{"formula": "H interstitial near the amorphous Y2O3/amorphous SiO2 interface", "case": "3.8 Å inside a-Y2O3 from interface 1, coordinated by 1 O (q = +2) or 3 Y (q = -1)", "xc": "r2SCAN meta-GGA", "remark": "one site in one model; its depth differs with its charge; the same calculation in HSE06 missed its lab check", "transition level above valence band of amorphous Y2O3 (+1/-1) [eV]": 2.35}